DFT results

PBEsol at r²SCAN's lattice gives the silicon-niobium pair (Si_Zr–Nb_Zr) in m-ZrO2 (defect charge +1, C1 point symmetry) a ⟨d(Si–O)⟩ over 3 O neighbors of the defect Si of 1.674 angstrom.

RPBE at r²SCAN's lattice predicts that the silicon-nitrogen pair (Si_Hf–N_O) in zircon-type HfSiO4 (charge state 0, Cs symmetry) (remark: may depend on the cell's size and k-points) has a ⟨d(Si–O)⟩ over 3 O neighbors of the defect Si of 1.838 angstrom and a minimum N-Si bond distance at the defect site of 1.764 angstrom.